crystal	space group	functional	E_f [eV/atom]
Ga2Si4O11	P1, No. 1	r2SCAN+rVV10	-2.71
RhZrB	P-62m, No. 189	GGA-PBE	-0.81
FeBeN2	Pna21, No. 33	r²SCAN	-0.36
BaFeO3	C2/m	r²SCAN	-2.25